crystal	space group	case	method	result
Cu3GeTe4	I-42m	partner: sapphire(0001), face: (1 1 2)	DFT-r2SCAN	work of adhesion to sapphire(0001) by r2SCAN 0.42 J/m²; wetting ratio with sapphire(0001) by r2SCAN 0.49
Sc5Ge3	P63/mcm	-	DFT-r2SCAN	work of adhesion to sapphire(0001) by r2SCAN 2.41 J/m²
LiSr2Ni16	R3m	-	DFT-r2SCAN	work of adhesion to sapphire(0001) by r2SCAN 1.45 J/m²; wetting ratio with sapphire(0001) by r2SCAN 0.48
FeCo2Ge3	Cmmm	partner: sapphire(0001), face: (0 0 1)	DFT-r2SCAN	work of adhesion to sapphire(0001) by r2SCAN 0.90 J/m²
Ni2HfSb	P6_3/mmc	partner: sapphire(0001), face: (0 0 1)	DFT-r2SCAN	work of adhesion to sapphire(0001) by r2SCAN 2.32 J/m²; wetting ratio with sapphire(0001) by r2SCAN 0.58